r2SCAN meta-GGA gives an ordered alloy with C on 1 of 16 Si sites in Si (space group Fd-3m) (neutral Si15C cell of symmetry F-43m, in shear on (111) along [11-2], other stresses relaxed) a Cauchy shear stress at 21% shear strain of 8.13 GPa, a Cauchy shear stress at 24.5% shear strain of 8.51 GPa, a Cauchy shear stress at 28% shear strain of 8.81 GPa, a Cauchy shear stress at 31.5% shear strain of 8.80 GPa and a Cauchy shear stress at 35% shear strain of 8.67 GPa.